We ran RPBE on rescaled r²SCAN geometries on a substrate-free layer, 0.75 nm thick, parallel to the (100) plane of cubic ruthenium aluminide (RuAl) [Pm$\bar{3}$m] (5 atomic layers, both faces Al-terminated, with 5.6 N atoms/nm² adsorbed in an ordered layer on the top face) (remark: not checked against measurements) and found that its E$_{ads}$ per N atom (vs. ½ N$_{2}$, negative = exothermic, ZPE excluded) is 0.50 eV.
We ran r²SCAN+rVV10 on the band of the symmetric N-H stretch of weakly hydrogen-bonded NH2 bonded to Al (6 modes per cell) on AlN(0001) with 0.75 ML NH$_{2}$ and 0.25 ML NH$_{3}$ on the top-layer Al atoms (1.0 nm² cell) (remark: the slab has an unscreened polarization field; rough for a hydrogen-bonded group) and found that its anharmonic wavenumber ν̃_anh (Morse approximation) is 3319 1/cm.
When an antimony substitutional on yttrium in C-type yttrium oxide (charge +2, on the Y site with 6 O at 2.28 Å) is calculated with DFT (r2SCAN) (remark: such values missed their lab check, which had only other elements), the initial-state Y 3d BE shift vs. the perfect crystal (avg. of 6 atoms, 3.5 Å from defect center) is 0.72 eV and the initial-state Y 3d BE shift vs. the perfect crystal (avg. of 3 atoms, 4.0 Å from defect center) is 0.56 eV.
We ran r²SCAN+rVV10 on ZrO$_{2}$:Al (Pca2₁, 6.25% cation-site substitution, 1.56% of O sites vacant for charge balance) ((001) film at -3% biaxial strain, one quasi-random Zr30Al2O63 cell, uniform polarization reversal through the tetragonal structure) (remark: not checked against measurements) and found that its transition-state energy for polarization switching, relative to the initial polar state is 62.0 meV per formula unit, its energy of the switched state relative to the initial state, with the dopant sites unchanged is 44.0 meV per formula unit and its ferroelectric polarization P$_{s}$ along c, half of the total reversal 2P_s is 53.0 μC/cm².
When the adsorbed product of the step O-Hf(NEt2)3* + H2O → O-Hf(NEt2)2(OH)* + HNEt2 (earlier: Hf(NEt2)4 binds at O-H and loses NEt2 as HNEt2) on hydroxylated monoclinic HfO2(-111), with 2.3 terminal OH and 2.3 bridging OH per nm² (coverage 0.76 per nm²) is calculated with r²SCAN on r²SCAN+rVV10 geometries (remark: the product may have lower forms), the adsorbate-induced vacuum level shift relative to the adsorbate-free surface is -0.66 eV.
We ran r²SCAN-D4//ωB97X-D3(BJ) on gaseous InMe3(OH2) (name: aquatrimethylindium) (remark: not checked against measurements) and found that its VIE is 8.26 eV, its AIE is 7.27 eV, its adiabatic electron affinity (anion is a weakly bound complex of fragments) is 0.31 eV and its anion VDE (anion is a weakly bound complex of fragments) is 1.44 eV.
We ran ωB97M-V//ωB97X-D3(BJ) on the electron-attachment-induced cleavage of vapor-phase CBr$_{3}$I into neutral CBr$_{2}$I and the atomic bromine anion (remark: not checked against measurements) and found that its thermodynamic threshold (T = 0 K) is -1.03 eV.
When an Al atom (in CH3Al; bonded to C, and to 3 Ru of the surface) of reacted AlHMe2 (split into CH4Al (on Ru) and CH3 (on Ru)) on bare Ru(0001) (coverage 0.99 per nm²) is calculated with r²SCAN+rVV10 (remark: other products may be lower), the aluminum–carbon bond length is 1.95 Å, the length of the shortest bond from aluminum to surface ruthenium is 2.51 Å, the maximum Al–Ru bond distance to the substrate is 2.58 Å and the height z (z = 0 at the top heavy atom of the adsorbate-free surface) is 2.0 Å.
When Hf(OMe)4 adsorbed on TiN(111), with a full layer of NH in the places of the next N (coverage 1.08 per nm², intact) is calculated with r²SCAN+rVV10 (remark: an idealized termination), the shortest bond length between an Hf atom of the adsorbate and an N atom of the surface is 2.38 Å, the shortest bond length between an Hf atom of the adsorbate and an H atom of the surface is 2.35 Å, the N-H(surf)···O hydrogen bond length (shortest, H···O) is 1.75 Å, the largest change in hafnium-oxygen bond length on adsorption is 0.155 Å and the largest change in carbon-oxygen bond length on adsorption is 0.011 Å.
We ran optB88-vdW//rev-vdW-DF2 on the reaction ZrCl4* + Si* → ZrCl3* + SiCl* on Si-terminated ZrSi2(021) (axes c < a < b) (remark: the same calculation in rev-vdW-DF2 missed its lab check) and found that its E$_{TS}$ − E$_{IS}$, with the reactants adsorbed separately as the initial state is 0.70 eV.
We ran DFT (r2SCAN) on an O atom (bonded to 3 Ga; 2.33 Å from the defect) at interstitial H (charge +1; as a hydroxyl; nearest metals Ga at 2.4 Å, Ga at 2.4 Å, Ga at 2.9 Å, Ga at 3.1 Å and Ga at 3.7 Å) in amorphous Ga-Zn oxide (Ga:Zn = 1:1) (remark: such values missed their lab check; a learned potential made the glass) and found that its ¹⁷O quadrupolar coupling constant C_Q is 4.96 MHz and its electric field gradient asymmetry parameter is 0.47.
When TiCl4 adsorbed on a full inhibitor layer of bis(dimethylamino)dimethylsilane (bound by SiMe2(NMe2)2 + H* → SiC4H12N* + C2H7N; 2.1 per nm²) on a-SiO$_{2}$ slab with 4.1 surface OH per nm² (1.45 nm² cell) is calculated with r²SCAN+rVV10 (remark: one patch of a glass that a learned potential made; the slab has a lower form), the closest approach of the molecule's Cl to any surface H atom is 2.40 Å, the nearest-neighbour distance from the molecule's Ti to inhibitor N is 2.53 Å, the closest approach of the molecule's Ti to any surface O atom is 2.18 Å, the elevation of the precursor's Ti above the highest non-hydrogen atom of the undisturbed layer is -0.5 Å and the Bader net charge of the adsorbate is -0.14 e.
We ran DFT (r2SCAN) on interstitial F at the (103)[010] symmetric tilt grain boundary in C11b MoSi2 (one solute atom per 0.99 nm²) (remark: not checked against measurements) and found that its change in ideal work of separation per segregant atom, Rice-Wang thermodynamic model, segregant at its most favourable site on either fracture surface (negative if embrittling) is -4.70 eV, its change in ideal work of separation per area, solute in its most stable free-surface site on either side is -0.76 J/m^2 and its solute segregation energy to the free surface of MoSi$_{2}$, interstitial bulk reference, most favourable site on either fracture surface (negative favours segregation) is -6.32 eV.
When the gas-phase dimer dissociation [InI$_{3}$]2 → 2 InI$_{3}$ is calculated with ωB97M-V//ωB97X-D3(BJ) (remark: not checked against measurements), the bond strength (BDE, 0 K) is 1.03 eV.
When the aqueous cleavage of the B-F bond of [B(OH)3-F]⁻ by acid hydrolysis with H3O⁺ (3 further explicit waters, etchant at 1 mol/L, dissociative path) is calculated with B3LYP-D4/C-PCM (remark: this method missed its lab check), the free energy difference at 25 °C between the two points that fix the ωB97M-V barrier (upper minus lower) is 33.0 kJ mol⁻¹.
We ran B2GP-PLYP-D3(BJ)//ωB97X-D3(BJ) on gaseous BClBr2 (name: dibromochloroborane) and found that its VIE is 10.67 eV and its AIE is 10.40 eV.
When half-Heusler MgNiSb is calculated with r²SCAN with spin–orbit coupling (remark: not checked against measurements), the e-ph coupling constant is 0.280, the λ$_{tr}$ is 0.267 and the Allen-Dynes logarithmic average phonon frequency is 17.4 meV.
We ran ωB97X-D3(BJ) on the gas-phase reaction HfCl4 + SiH(OSiH3)3 → Hf(Si(OSiH3)3)Cl3 + HCl (second reactant: a molecular model of a hydride; surface modeled: silica) and found that its new H–Cl bond length in the second product is 1.28 Å and its Mayer bond index for the H-Cl bond formed in the second product is 0.99.
We ran rev-vdW-DF2 on an adlayer of Cp on Si-terminated PtSi(011) (axes b < a < c) (1.58 nm² cell) (remark: not checked against measurements) and found that its mean formation energy per adsorbate at 0.6 per nm², against CH$_{4}$(g) and H$_{2}$(g) is 4.78 eV, its mean formation energy per adsorbate at 1.3 per nm², against CH$_{4}$(g) and H$_{2}$(g) is 4.76 eV, its mean formation energy per adsorbate at 1.9 per nm², against CH$_{4}$(g) and H$_{2}$(g) is 4.79 eV, its mean formation energy per adsorbate at 2.5 per nm², against CH$_{4}$(g) and H$_{2}$(g) is 4.81 eV, its mean formation energy per adsorbate at 3.2 per nm², against CH$_{4}$(g) and H$_{2}$(g) is 4.94 eV and its mean formation energy per adsorbate at 3.8 per nm², against CH$_{4}$(g) and H$_{2}$(g) is 5.01 eV.
When missing O atom with 2 F atoms added, near the boundary of amorphous Al$_{2}$O$_{3}$ on amorphous InGaZnO$_{4}$ (0.6 Å into the amorphous Al2O3 from interface 1) is calculated with hybrid DFT (HSE06) (remark: one site in one model; a lower structure may be missing; includes a wider rearrangement of the stack; not checked against measurements), the total binding energy with respect to 2 isolated F atoms (positive = stable), Fermi level at the a-InGaZnO$_{4}$ valence band edge is 3.32 eV, the binding energy of 2 F relative to free atoms (positive = bound), with the Fermi level at midgap of amorphous InGaZnO$_{4}$ is 5.94 eV and the total detachment energy of 2 F to free atoms, Fermi level at the conduction band edge of amorphous InGaZnO$_{4}$ is 8.57 eV.
We ran r²SCAN+rVV10 on the reaction Mg(CO)2* + 2 F* → Mg vacancy + MgF2(CO)2(g) at a top Mg atom (originally bonded to 5 F) on MgF$_{2}$ surface with (110) orientation (1.58 nm² cell) (remark: not checked against measurements; a state may be metastable) and found that its energy to desorb the etch product is 4.24 eV.
We ran BEEF-vdW on rev-vdW-DF2 geometries on an ordered monolayer of the thiol C2H6S (R-SH → RS* + ½ H2, R = ethyl) on bare Cu(100) substrate (4.51 molecules per nm², 2 per cell) (remark: not checked against measurements) and found that its bare-substrate work function is 4.73 eV.
When a Zn atom (bonded to 4 O; 3.65 Å from the defect) at an O vacancy (charge +2; the missing O was bonded to 3 In and 1 Zn; nearest metals Zn at 1.7 Å, In at 2.6 Å, In at 2.7 Å, In at 2.8 Å and Zn at 3.2 Å) in a-In-Zn-O (cation ratio In:Zn = 1:3) is calculated with HSE06 on r²SCAN geometries (remark: such values missed their lab check; a learned potential made the glass; includes a lasting rearrangement of the glass; the sign means little, as η is near 1), the ⁶⁷Zn quadrupole coupling constant (C_Q) is -16.0 MHz.
When N on O's site in amorphous In-Ga-Zn oxide (In:Ga:Zn = 3:1:2) (at an O site originally bonded to Ga at 1.80 Å, In at 2.07 Å, In at 2.24 Å) is calculated with DD-PBE0 (remark: a learned potential made the glass; not checked against measurements, and a related check on crystals missed; a single hole may be bound too weakly; one site in one model), the effective U of the defect is -0.36 eV.
When the gas-phase dissociative ionization e⁻ + SiHBr2 → SiHBr⁺ + Br + 2 e⁻ is calculated with ωB97M-V//ωB97X-D3(BJ) (remark: not checked against measurements), the thermodynamic threshold (T = 0 K) is 11.48 eV.
We ran HSE06-D3//r²SCAN+rVV10 on H2O adsorbed on bare amorphous Al2O3 (coverage 0.90 per nm², reacted: split into OH (on Al) and H (on O), 1 O-H bond opened) (remark: not checked against measurements; one small patch, and a learned potential made the glass; other products may be lower) and found that its reactive adsorption energy E$_{ads}$ vs. gas-phase adsorbate (more negative = stronger binding) is -2.10 eV.
When the gas-phase dissociation PHMe → PH + CH3 is calculated with B2GP-PLYP-D3(BJ)//ωB97X-D3(BJ) (remark: not checked against measurements), the bond strength (BDE, 0 K) is 2.78 eV.
When substitutional N on the S site in freestanding 1T-ZrS$_{2}$ monolayer is calculated with r²SCAN+rVV10 (remark: a shallow level, mostly set by the cell's size; depends on the cell's size; one charge is never the lowest in HSE06 (negative U); such values missed their lab check), the acceptor level (-1/0) above E$_{v}$ is 0.18 eV, the acceptor level (-1/0) below E$_{c}$ is 1.35 eV and the defect level ε(0/-1) with respect to the vacuum level is -6.62 eV.
We ran harmonic transition-state theory on r²SCAN+rVV10//rev-vdW-DF2 on *AlF$_{2}$I → *AlFI + *F on the Al/Co-terminated CoAl(110) facet (remark: the same calculation in rev-vdW-DF2 missed its lab check on barriers; a bond is so stretched that an adsorbate may be little more than its pieces; the slab's lower magnetic state isn't used) and found that its lg(k$_{rev}$/s⁻¹) at 300 °C, site-normalised, unit coverages is 2.3.
We ran DFT (r2SCAN) on amorphous InGaZnO$_{4}$ after uptake of one water molecule (molecular, or dissociative to give two OH) (charge 0, as two hydroxyls, with O bonded to Ga at 1.87 Å, In at 2.23 Å, and O bonded to Zn at 1.99 Å, In at 2.12 Å) (remark: a learned potential made the glass) and found that its highest harmonic vibrational frequency of the defect atoms (host fixed) is 3484 1/cm and its average Bader effective charge of the O in question is -1.29 e.
We ran r²SCAN+rVV10 on Tm-doped monoclinic ZrO$_{2}$ (P21/c) with Tm on 18.8% of cation sites and charge-compensating vacancies on 4.69% of O sites (stress-free, one quasi-random Zr26Tm6O61 cell) (remark: the monoclinic phase is strongly distorted) and found that its mean Born charge of thulium is 3.86 e, its mean Born charge of zirconium is 5.20 e and its mean Born charge of oxygen is -2.60 e.
We ran r²SCAN molecular dynamics on one impact of a neutral 5 eV Cl atom on single layer of MoS$_{2}$ (incident along the normal, aimed at a point 0.1 Å from the highest Mo atom, on a line that passes 1.77 Å from S at the top and 1.80 Å from S at the top, slab at 0 K, depths below the host's highest atom, negative above it) (remark: one trajectory, not a mean) and found that its projectile kinetic energy at 1.3 fs is 5.29 eV, its projectile kinetic energy at 13 fs is 5.35 eV, its projectile kinetic energy at 24.8 fs is 4.81 eV, its projectile kinetic energy at 40.9 fs is 1.85 eV, its projectile kinetic energy at 47.2 fs is 0.74 eV and its projectile kinetic energy at 75.6 fs is 1.12 eV.